Relaxed structures from a DFT study of an N vacancy near the interface of SiO2 on the polar faces of Al0.25Ga0.75N

They can include metastable forms and reference structures, such as a clean host or a free molecule. Learned potentials proposed many of the starting structures, and made any amorphous part.

A periodic cell (Al20Ga59H6N74O73Si33, charge -1), relaxed in r2SCAN:
265
Lattice="11.4786 0 0 -0.4415 11.4701 0 0.8757 -0.6175 24.9292" pbc="T T T"
N 1.979 8.936 0.251
N 8.554 7.164 0.454
O 5.819 7.764 0.537
N 3.309 5.674 0.635
N 9.387 4.173 0.699
N 6.199 4.904 0.734
N 0.24 6.483 0.708
N 4.534 10.876 0.684
N 1.814 0.421 0.826
N 10.334 1.164 0.931
N 7.175 1.871 0.867
N 1.014 3.415 0.85
N 10.651 9.611 0.855
N 7.766 10.351 0.851
N 4.109 2.64 0.956
Ga 7.998 5.419 1.234
Ga 2.088 7.166 1.237
Ga 10.353 7.717 1.214
Ga 6.691 0.039 1.347
Ga 3.708 0.769 1.302
Ga 11.163 4.751 1.321
Al 4.969 6.267 1.343
Ga 7.397 8.525 1.331
Al 0.957 10.092 1.271
Ga 8.961 2.409 1.404
Ga 2.786 3.976 1.387
Ga 3.908 9.063 1.373
Al 0.564 1.681 1.45
Ga 5.872 3.172 1.488
Al 9.436 10.906 1.467
N 8.018 5.472 3.236
N 10.264 7.74 3.209
N 1.078 10 3.199
N 6.751 0.114 3.316
N 3.697 0.877 3.294
N 0.609 1.665 3.32
N 2.799 4.031 3.339
N 11.155 4.714 3.279
N 5.004 6.255 3.269
N 1.954 7.039 3.299
N 7.152 8.503 3.253
N 9.419 10.824 3.334
N 8.952 2.429 3.352
N 5.89 3.227 3.407
N 4.093 9.299 3.477
Ga 1.931 0.345 3.878
Ga 10.307 1.156 3.933
Ga 4.097 2.678 3.927
Ga 1.024 3.466 3.927
Ga 9.38 4.235 3.909
Al 6.3 5.001 3.904
Al 3.251 5.785 3.897
Ga 0.167 6.503 3.865
Ga 8.51 7.235 3.894
Al 5.4 8.023 3.895
Al 2.363 8.781 3.934
Ga 10.762 9.519 3.862
Ga 7.629 10.304 3.927
Ga 7.188 1.895 3.962
Ga 4.554 11.072 3.973
N 1.923 0.361 5.834
N 6.317 4.989 5.814
N 3.229 5.777 5.818
N 5.424 8.033 5.816
N 10.757 9.533 5.818
N 10.307 1.137 5.872
N 7.183 1.862 5.91
N 4.101 2.674 5.883
N 0.987 3.467 5.872
N 9.432 4.234 5.869
N 0.171 6.466 5.863
N 8.517 7.264 5.852
N 2.366 8.758 5.869
N 7.606 10.329 5.891
N 4.592 11.062 5.951
Ga 2.774 3.983 6.449
Al 11.173 4.716 6.447
Al 1.912 6.995 6.427
Al 4.133 9.282 6.429
Ga 9.417 10.803 6.444
Al 6.757 0.118 6.504
Ga 3.683 0.874 6.491
Ga 0.606 1.648 6.466
Ga 8.968 2.423 6.453
Ga 5.885 3.206 6.482
Ga 8.07 5.479 6.51
Ga 5.007 6.26 6.507
Ga 10.297 7.758 6.455
Ga 7.172 8.521 6.509
Ga 1.035 10.055 6.468
N 11.178 4.68 8.34
N 1.925 6.968 8.341
N 6.763 0.127 8.403
N 0.642 1.597 8.419
N 8.971 2.402 8.38
N 2.807 3.933 8.396
N 10.271 7.784 8.411
N 4.177 9.245 8.368
N 1.055 10.115 8.44
N 9.433 10.786 8.389
N 3.661 0.909 8.455
N 5.859 3.242 8.451
N 8.03 5.457 8.473
N 5.058 6.256 8.514
N 7.134 8.495 8.481
Ga 0.111 6.476 8.939
Ga 2.38 8.776 8.902
Al 1.948 0.39 9.047
Ga 10.304 1.121 8.972
Ga 7.204 1.928 9.03
Al 4.112 2.694 8.951
Ga 1.03 3.409 9.033
Ga 9.413 4.18 9.018
Ga 3.274 5.695 9.036
Ga 7.656 10.297 9.006
Ga 4.555 11.056 9.019
Al 6.317 4.962 9.139
Ga 8.512 7.25 9.108
Ga 10.766 9.55 9.068
Al 5.417 8.021 9.151
N 4.086 2.74 10.795
N 2.36 8.702 10.848
N 10.302 1.132 10.884
N 9.435 4.112 10.933
N 0.151 6.499 10.869
N 7.692 10.299 10.926
N 1.986 0.4 11.004
N 7.257 1.925 10.987
N 0.997 3.322 10.984
N 3.203 5.732 11.034
N 4.532 11.03 11.02
N 6.318 4.938 11.109
N 8.538 7.245 11.054
N 10.815 9.584 11.073
Al 1.875 6.966 11.17
N 5.343 8.083 11.157
Ga 6.79 0.121 11.524
Ga 3.803 1.004 11.499
Ga 11.201 4.683 11.516
Ga 1.164 10.057 11.527
Ga 9.431 10.843 11.53
Al 0.551 1.558 11.561
Al 9.022 2.38 11.564
Ga 5.821 3.088 11.591
Ga 2.747 3.904 11.669
Ga 8.164 5.411 11.67
Ga 10.33 7.747 11.746
Ga 7.22 8.544 11.681
Al 3.944 9.342 11.665
Ga 4.976 6.219 11.812
O 5.086 1.96 13.043
O 2.741 9.709 13.121
O 11.728 0.994 13.188
H 2.796 3.788 13.189
O 6.959 -0.073 13.296
O 9.309 2.141 13.261
O 11.401 5.128 13.262
H 10.545 7.859 13.259
O 8.704 5.233 13.386
O 7.56 8.909 13.449
O 4.997 6.006 13.644
O 9.113 11.044 13.726
Si 10.308 1.095 13.959
Si 7.535 10.405 14.027
Si 10.098 5.221 14.191
Si 5.227 2.226 14.656
O 3.283 7.648 14.664
Si 3.046 9.237 14.686
O 6.41 3.363 14.79
O 4.45 9.974 14.938
Si 4.165 6.319 14.99
O 3.755 2.669 15.164
O 10.189 3.996 15.241
O 10.103 6.542 15.17
O 3.038 5.183 15.303
O 10.633 1.449 15.502
O 5.623 0.963 15.578
O 6.982 10.464 15.557
O 1.183 3.207 15.716
O 1.903 9.527 15.795
Si 2.725 3.697 15.864
O 7.773 5.55 15.898
Si 5.429 10.865 15.863
Si 11.091 2.936 16.027
Si 7.15 4.033 16.078
Si 8.962 6.637 16.292
O 5.081 6.552 16.353
O 8.634 8.228 16.544
O 10.926 9.6 16.63
O 8.168 2.975 16.758
Si 0.984 9.359 17.139
O 5.954 4.231 17.159
O 3.021 3.694 17.434
Si 9.484 9.359 17.359
O 4.993 10.472 17.36
O 10.652 3.036 17.596
Si 5.622 5.729 17.68
O 9.5 6.135 17.736
O 8.619 10.71 17.65
O 1.126 7.903 17.892
Si 9.098 2.938 18.099
O 1.433 10.534 18.181
O 6.954 6.25 18.498
O 4.426 5.583 18.746
Si 3.183 4.538 18.785
O 8.913 1.557 18.895
Si 8.47 5.758 18.933
O 9.91 8.89 18.853
Si 4.967 10.964 18.898
Si 8.492 0.009 18.987
O 4.491 0.832 18.99
O 1.873 5.478 18.965
O 8.613 4.143 19.086
O 6.917 -0.076 19.22
Si 1.439 7.015 19.251
Si 1.701 -0.391 19.714
O 4.484 9.703 19.819
O 3.486 3.368 19.855
O 2.165 1.136 19.964
O 2.685 7.744 19.974
Si 3.673 1.771 20.058
O 11.195 10.903 20.125
O 11.62 6.855 20.222
Si 9.996 9.83 20.186
O 8.956 6.507 20.269
O 8.674 10.738 20.289
Si 3.279 9.057 20.711
O 2.121 10.177 20.723
Si 10.255 7.116 21.041
O 10.139 8.711 21.318
O 4.527 1.663 21.411
O 5.725 -0.537 22.294
O 3.573 8.626 22.259
O 10.148 6.452 22.536
Si 5.317 0.973 22.643
O 5.369 4.213 23.127
O 1.319 7.413 23.084
O 2.809 4.948 23.197
O 7.439 6.384 23.185
O 6.476 1.879 23.338
O 11.508 4.312 23.343
O 10.146 1.98 23.369
O 8.769 4.187 23.411
O 1.843 10.024 23.437
O 1.503 1.027 23.532
Si 2.444 8.492 23.483
O 10.236 10.464 23.543
O 4.845 6.685 23.598
Si 8.992 6.738 23.635
O 8.775 8.344 23.573
Ga 5.931 9.843 23.606
O 7.566 10.732 23.588
O 4.081 0.707 23.728
Ga 6.993 3.685 23.709
Ga 1.204 5.671 23.674
Si 10.203 3.518 23.816
Si 4.268 5.15 23.783
Si 6.273 7.408 23.783
Ga 11.242 0.667 23.884
Si 2.652 0.017 23.997
Si 8.827 9.882 24.005
H 7.986 1.232 24.771
H 1.898 2.757 24.755
H 11.49 9.08 24.761
H 5.056 2.063 24.871

A periodic cell (Al20Ga59H6N74O73Si33, net moment 1 μB), relaxed in r2SCAN:
265
Lattice="11.4786 0 0 -0.4415 11.4701 0 0.8757 -0.6175 24.9292" pbc="T T T"
N 2.241 8.844 0.438
N 8.486 7.213 0.479
N 3.231 5.695 0.647
O 4.985 7.782 0.585
N 4.582 10.997 0.61
N 9.355 4.184 0.665
N 6.203 4.894 0.714
N 0.133 6.452 0.678
N 7.192 1.899 0.84
N 0.999 3.408 0.825
N 10.732 9.593 0.833
N 7.863 10.439 0.83
N 1.851 0.42 0.853
N 10.376 1.179 0.904
N 4.111 2.688 0.923
Ga 7.988 5.448 1.237
Ga 1.888 7.022 1.243
Ga 10.277 7.731 1.214
Ga 6.765 0.067 1.309
Ga 3.729 0.835 1.282
Ga 11.115 4.711 1.319
Al 4.938 6.114 1.334
Ga 3.995 9.321 1.288
Al 1.02 10.078 1.283
Al 0.586 1.679 1.45
Ga 8.98 2.406 1.377
Ga 2.754 3.965 1.387
Ga 7.266 8.64 1.368
Ga 5.888 3.167 1.481
Al 9.514 10.918 1.456
N 8.024 5.471 3.23
N 4.997 6.236 3.233
N 1.964 7.019 3.235
N 10.277 7.737 3.2
N 4.096 9.215 3.242
N 1.098 9.992 3.196
N 6.771 0.097 3.283
N 3.72 0.86 3.269
N 0.626 1.662 3.313
N 8.963 2.418 3.328
N 2.802 4.011 3.328
N 11.156 4.701 3.268
N 7.198 8.521 3.333
N 9.458 10.826 3.322
N 5.898 3.218 3.393
Ga 1.946 0.341 3.871
Ga 10.324 1.155 3.932
Ga 7.199 1.882 3.95
Ga 4.111 2.662 3.926
Ga 1.026 3.455 3.932
Ga 9.377 4.223 3.909
Al 6.311 4.99 3.899
Al 3.255 5.76 3.89
Ga 0.156 6.49 3.861
Ga 8.528 7.232 3.905
Al 5.444 7.998 3.858
Al 2.366 8.759 3.889
Ga 10.778 9.514 3.867
Ga 7.67 10.315 3.939
Ga 4.575 11.034 3.909
N 1.936 0.35 5.818
N 6.321 4.986 5.8
N 3.232 5.766 5.795
N 0.186 6.46 5.84
N 5.415 8.032 5.774
N 2.399 8.745 5.811
N 10.775 9.522 5.814
N 10.319 1.13 5.865
N 7.186 1.851 5.891
N 4.11 2.659 5.869
N 0.994 3.458 5.866
N 9.438 4.223 5.86
N 8.532 7.249 5.86
N 7.626 10.333 5.894
N 4.598 11.016 5.878
Ga 2.781 3.969 6.446
Al 11.179 4.707 6.444
Al 1.926 6.988 6.417
Al 4.142 9.261 6.445
Al 6.761 0.103 6.486
Ga 3.698 0.85 6.471
Ga 0.618 1.637 6.468
Ga 8.975 2.41 6.452
Ga 5.893 3.198 6.476
Ga 8.077 5.469 6.512
Ga 5.01 6.256 6.497
Ga 10.309 7.751 6.463
Ga 7.18 8.517 6.488
Ga 1.056 10.042 6.456
Ga 9.437 10.796 6.453
N 11.184 4.675 8.331
N 1.932 6.965 8.32
N 6.759 0.117 8.383
N 3.674 0.893 8.429
N 0.654 1.585 8.413
N 8.977 2.391 8.373
N 5.865 3.234 8.435
N 2.814 3.926 8.384
N 10.284 7.777 8.411
N 4.181 9.237 8.363
N 1.072 10.102 8.422
N 9.446 10.776 8.389
N 8.036 5.447 8.467
N 5.062 6.251 8.495
N 7.136 8.487 8.459
Al 4.119 2.682 8.939
Ga 0.123 6.468 8.944
Ga 2.384 8.764 8.916
Al 1.961 0.376 9.048
Ga 10.313 1.112 8.973
Ga 7.207 1.918 9.024
Ga 1.035 3.399 9.032
Ga 9.418 4.171 9.015
Ga 3.277 5.69 9.031
Ga 7.661 10.289 8.996
Ga 4.56 11.049 9.027
Al 6.322 4.955 9.131
Ga 8.518 7.245 9.1
Al 5.425 8.013 9.148
Ga 10.784 9.543 9.077
N 4.09 2.73 10.778
N 10.306 1.124 10.879
N 9.438 4.104 10.927
N 0.16 6.49 10.869
N 2.365 8.69 10.854
N 7.698 10.292 10.915
N 1.997 0.393 11
N 7.257 1.918 10.978
N 0.999 3.313 10.978
N 3.207 5.723 11.02
N 8.542 7.242 11.043
N 4.534 11.024 11.019
N 6.32 4.931 11.095
N 5.346 8.077 11.148
N 10.833 9.58 11.078
Al 1.881 6.956 11.192
Ga 6.797 0.112 11.519
Ga 3.809 1.006 11.517
Ga 11.203 4.673 11.518
Ga 9.438 10.834 11.531
Al 0.557 1.545 11.56
Al 9.024 2.371 11.559
Ga 5.821 3.082 11.582
Ga 1.183 10.054 11.577
Ga 2.753 3.893 11.657
Ga 8.167 5.406 11.661
Ga 10.335 7.742 11.743
Ga 7.225 8.539 11.678
Al 3.947 9.336 11.66
Ga 4.98 6.21 11.803
O 5.054 1.956 13.034
O 2.669 9.74 13.116
O 11.725 0.968 13.182
H 2.803 3.78 13.177
O 6.958 -0.07 13.291
O 9.313 2.131 13.252
O 11.396 5.119 13.262
H 10.543 7.85 13.258
O 8.699 5.234 13.377
O 7.547 8.907 13.446
O 4.99 5.987 13.63
O 9.105 11.033 13.727
Si 10.305 1.082 13.957
Si 7.523 10.402 14.03
Si 10.089 5.216 14.188
Si 5.199 2.236 14.649
O 3.268 7.652 14.576
Si 3.015 9.238 14.675
O 6.385 3.371 14.766
O 4.424 9.981 14.886
Si 4.14 6.326 14.959
O 3.735 2.689 15.172
O 10.162 3.986 15.232
O 10.1 6.533 15.17
O 3.006 5.2 15.281
O 10.626 1.442 15.499
O 5.596 0.967 15.558
O 6.949 10.459 15.553
O 1.157 3.214 15.708
O 1.926 9.484 15.846
Si 5.392 10.867 15.834
Si 2.693 3.717 15.858
O 7.752 5.567 15.883
Si 11.067 2.934 16.024
Si 7.119 4.052 16.055
O 5.041 6.584 16.327
Si 8.951 6.643 16.283
O 8.646 8.241 16.526
O 8.128 2.991 16.741
O 10.954 9.594 16.658
O 5.91 4.259 17.123
Si 0.998 9.329 17.187
O 4.919 10.477 17.322
O 2.963 3.741 17.433
Si 9.496 9.36 17.355
O 10.613 3.035 17.588
O 8.644 10.721 17.628
Si 5.583 5.755 17.651
O 9.469 6.146 17.738
O 1.103 7.875 17.953
Si 9.055 2.946 18.082
O 1.466 10.484 18.247
O 6.917 6.267 18.474
O 4.391 5.619 18.724
Si 3.162 4.558 18.793
O 8.852 1.565 18.875
Si 8.424 5.763 18.918
O 9.894 8.887 18.858
Si 4.941 10.953 18.864
Si 8.48 0.005 18.956
O 4.5 0.839 19.009
O 8.567 4.149 19.071
O 1.855 5.48 19.063
O 6.907 -0.143 19.166
Si 1.39 7.008 19.329
Si 1.704 -0.389 19.757
O 3.504 3.378 19.841
O 4.439 9.691 19.779
O 2.151 1.153 19.947
Si 3.661 1.78 20.053
O 2.597 7.776 20.086
Si 9.977 9.831 20.188
O 11.201 10.877 20.16
O 8.884 6.501 20.275
O 11.563 6.828 20.299
O 8.67 10.761 20.27
Si 3.266 9.096 20.734
O 2.142 10.249 20.828
Si 10.167 7.109 21.066
O 10.082 8.707 21.323
O 4.474 1.676 21.437
O 5.771 -0.524 22.198
O 3.662 8.691 22.276
Si 5.319 0.958 22.607
O 10.015 6.473 22.578
O 5.325 4.167 23.2
O 1.52 7.328 23.211
O 6.469 1.855 23.321
O 11.426 4.31 23.252
O 2.717 4.717 23.26
O 10.158 1.952 23.367
O 8.711 4.131 23.357
O 4.623 6.625 23.368
O 1.553 0.909 23.471
O 7.298 6.404 23.454
O 8.69 8.4 23.531
Ga 5.97 9.861 23.51
O 10.269 10.456 23.495
Si 2.65 8.397 23.551
O 1.951 9.875 23.647
O 7.579 10.763 23.578
O 4.132 0.614 23.733
Ga 6.975 3.642 23.691
Ga 1.161 5.581 23.651
Si 8.89 6.818 23.701
Si 10.152 3.501 23.775
Si 4.172 5.084 23.764
Si 6.004 7.382 23.798
Ga 11.281 0.654 23.854
Si 2.699 -0.05 24.019
Si 8.852 9.919 23.991
H 8 1.252 24.744
H 1.902 2.768 24.729
H 11.554 9.072 24.742
H 5.064 2.103 24.837

A periodic cell (Al20Ga59H6N74O73Si33, charge -1), relaxed in r2SCAN:
265
Lattice="11.4786 0 0 -0.4415 11.4701 0 0.8757 -0.6175 24.9292" pbc="T T T"
N 2.113 8.799 0.312
N 8.367 7.283 0.522
O 4.826 7.632 0.454
N 3.17 5.655 0.623
N 4.602 11.04 0.615
N 9.335 4.224 0.664
N 6.177 4.884 0.714
N 0.084 6.471 0.662
N 1.846 0.401 0.843
N 7.211 1.954 0.837
N 0.974 3.406 0.83
N 7.904 10.499 0.835
N 10.38 1.201 0.912
N 4.094 2.662 0.937
N 10.722 9.612 0.852
Ga 7.953 5.481 1.237
Ga 1.887 7.077 1.166
Ga 10.231 7.758 1.208
Al 1.066 10.032 1.249
Ga 6.802 0.13 1.278
Ga 3.722 0.789 1.286
Ga 11.107 4.734 1.306
Al 4.879 6.076 1.303
Al 0.596 1.672 1.444
Ga 8.996 2.442 1.378
Ga 2.732 3.949 1.379
Ga 7.16 8.764 1.445
Ga 5.869 3.165 1.484
Ga 4.776 9.322 1.454
Al 9.537 10.94 1.472
N 8.034 5.48 3.24
N 5.013 6.246 3.221
N 1.989 7.03 3.205
N 10.303 7.742 3.205
N 1.127 9.99 3.188
N 6.801 0.115 3.288
N 3.736 0.858 3.284
N 0.647 1.665 3.314
N 8.982 2.433 3.336
N 2.814 4.016 3.329
N 11.171 4.712 3.266
N 4.168 9.225 3.331
N 9.487 10.84 3.341
N 5.907 3.223 3.4
N 7.268 8.523 3.421
Ga 0.193 6.505 3.834
Ga 1.963 0.332 3.861
Ga 10.345 1.168 3.931
Ga 7.218 1.894 3.949
Ga 4.118 2.664 3.92
Ga 1.039 3.462 3.922
Ga 9.392 4.238 3.904
Al 6.321 4.997 3.892
Al 3.268 5.774 3.869
Ga 8.571 7.234 3.922
Al 5.5 7.993 3.9
Al 2.414 8.766 3.85
Ga 10.81 9.518 3.855
Ga 4.605 11.052 3.931
Ga 7.701 10.33 3.957
N 1.954 0.352 5.82
N 6.339 4.988 5.803
N 3.254 5.771 5.789
N 0.213 6.463 5.835
N 5.45 8.022 5.813
N 2.425 8.748 5.805
N 10.798 9.525 5.816
N 10.34 1.139 5.872
N 7.207 1.859 5.9
N 4.126 2.664 5.874
N 1.011 3.462 5.865
N 9.458 4.229 5.865
N 8.566 7.243 5.887
N 7.65 10.345 5.919
N 4.624 11.029 5.904
Ga 8.996 2.417 6.45
Ga 2.797 3.976 6.435
Al 11.2 4.715 6.436
Al 1.949 6.995 6.405
Al 4.166 9.264 6.436
Ga 1.082 10.04 6.443
Al 6.785 0.113 6.496
Ga 3.715 0.855 6.469
Ga 0.64 1.641 6.462
Ga 5.91 3.202 6.47
Ga 8.096 5.47 6.515
Ga 5.028 6.252 6.501
Ga 10.34 7.752 6.46
Ga 7.214 8.519 6.492
Ga 9.464 10.802 6.451
N 11.202 4.678 8.331
N 1.952 6.968 8.319
N 6.779 0.123 8.397
N 3.689 0.897 8.435
N 0.672 1.59 8.415
N 8.994 2.395 8.378
N 5.881 3.238 8.438
N 2.829 3.929 8.383
N 10.307 7.78 8.417
N 4.201 9.24 8.365
N 1.092 10.105 8.422
N 9.468 10.779 8.396
N 8.052 5.448 8.477
N 5.079 6.25 8.504
N 7.16 8.49 8.472
Al 4.134 2.686 8.935
Ga 0.143 6.469 8.94
Ga 2.404 8.768 8.906
Al 1.977 0.379 9.044
Ga 10.332 1.117 8.969
Ga 7.224 1.924 9.024
Ga 1.052 3.403 9.028
Ga 9.437 4.175 9.015
Ga 3.294 5.691 9.026
Ga 7.681 10.292 8.994
Ga 4.576 11.051 9.022
Al 6.337 4.956 9.133
Ga 8.54 7.246 9.098
Al 5.445 8.015 9.143
Ga 10.806 9.546 9.072
N 4.104 2.733 10.777
N 2.382 8.693 10.849
N 10.32 1.128 10.88
N 9.454 4.107 10.931
N 0.178 6.49 10.872
N 7.713 10.294 10.919
N 2.008 0.394 11.003
N 7.269 1.921 10.983
N 1.012 3.315 10.981
N 3.223 5.724 11.021
N 8.56 7.242 11.048
N 4.546 11.024 11.021
N 6.332 4.932 11.1
N 10.849 9.58 11.08
Al 1.899 6.96 11.179
N 5.362 8.077 11.152
Ga 6.81 0.114 11.517
Ga 3.82 1.006 11.511
Ga 11.218 4.676 11.521
Ga 9.454 10.835 11.519
Al 0.569 1.546 11.562
Al 9.037 2.374 11.558
Ga 5.832 3.083 11.582
Ga 1.198 10.053 11.575
Ga 2.766 3.895 11.654
Ga 8.179 5.407 11.658
Ga 10.353 7.742 11.743
Ga 7.24 8.54 11.676
Al 3.962 9.335 11.655
Ga 4.992 6.212 11.804
O 5.053 1.954 13.038
O 2.664 9.731 13.117
O 11.729 0.969 13.186
H 2.814 3.783 13.175
O 6.959 -0.07 13.291
O 9.317 2.13 13.254
O 11.385 5.119 13.271
H 10.558 7.847 13.258
O 8.688 5.229 13.383
O 7.549 8.907 13.448
O 4.993 5.987 13.635
O 9.104 11.033 13.742
Si 10.306 1.078 13.959
Si 7.522 10.402 14.031
Si 10.078 5.214 14.194
O 3.264 7.644 14.582
Si 5.189 2.226 14.653
Si 2.999 9.227 14.678
O 6.373 3.362 14.779
O 4.404 9.976 14.897
Si 4.138 6.318 14.962
O 3.724 2.677 15.177
O 10.152 3.985 15.24
O 10.082 6.529 15.179
O 3.004 5.19 15.276
O 10.623 1.44 15.502
O 5.585 0.956 15.562
O 6.936 10.45 15.551
O 1.147 3.213 15.712
O 1.894 9.461 15.838
Si 5.381 10.855 15.842
Si 2.686 3.712 15.861
O 7.738 5.556 15.891
Si 11.058 2.931 16.03
Si 7.106 4.043 16.068
O 5.032 6.57 16.336
Si 8.933 6.634 16.295
O 8.616 8.229 16.536
O 10.918 9.582 16.652
O 8.118 2.982 16.75
O 5.898 4.248 17.137
Si 0.964 9.313 17.182
O 4.915 10.459 17.329
O 2.953 3.741 17.435
Si 9.465 9.352 17.363
O 10.602 3.028 17.595
O 8.611 10.713 17.633
Si 5.569 5.744 17.666
O 9.452 6.138 17.748
O 1.057 7.861 17.952
Si 9.045 2.936 18.092
O 1.432 10.482 18.223
O 6.903 6.255 18.485
O 4.373 5.61 18.733
Si 3.14 4.551 18.803
O 8.841 1.554 18.881
Si 8.413 5.757 18.936
O 9.864 8.88 18.862
Si 4.915 10.939 18.874
Si 8.454 -0.004 18.967
O 4.467 0.824 18.989
O 8.557 4.141 19.079
O 1.829 5.47 19.059
O 6.879 -0.136 19.174
Si 1.353 6.997 19.336
Si 1.674 -0.393 19.737
O 3.485 3.364 19.841
O 4.41 9.679 19.784
O 2.126 1.148 19.929
Si 3.642 1.763 20.05
O 2.571 7.771 20.058
O 11.167 10.881 20.132
Si 9.954 9.823 20.195
O 8.869 6.494 20.29
O 11.527 6.807 20.303
O 8.641 10.746 20.277
Si 3.229 9.082 20.743
O 2.107 10.24 20.796
Si 10.146 7.101 21.103
O 10.074 8.704 21.327
O 4.472 1.643 21.418
O 5.309 10.911 22.201
O 3.584 8.678 22.278
Si 5.308 0.927 22.606
O 9.956 6.494 22.617
O 1.405 7.328 23.081
O 5.254 4.068 23.226
O 11.369 4.331 23.22
O 4.575 6.529 23.204
O 6.468 1.821 23.303
O 8.663 4.11 23.35
O 2.642 4.686 23.252
O 10.14 1.96 23.388
O 7.252 6.424 23.402
O 1.546 0.944 23.488
Si 2.528 8.386 23.543
O 8.642 8.443 23.538
Ga 5.93 9.835 23.543
O 10.235 10.494 23.451
Ga 1.106 5.605 23.63
O 1.861 9.899 23.583
O 7.538 10.773 23.611
O 4.111 0.603 23.717
Ga 6.934 3.615 23.694
Si 4.111 5.038 23.734
Si 8.813 6.866 23.724
Si 5.89 7.329 23.738
Si 10.115 3.516 23.773
Ga 11.276 0.668 23.862
Si 2.675 -0.06 24.008
Si 8.837 9.957 24.003
H 8.022 1.301 24.741
H 1.883 2.768 24.733
H 11.549 9.095 24.761
H 5.041 2.075 24.85
